DFT (LDA) predicts that As1 O8 P1 Sc2 [I-4m2] has an energy of mixing from ScPO4 and ScAsO4 in the I41/amd structure of 6.286 meV/atom.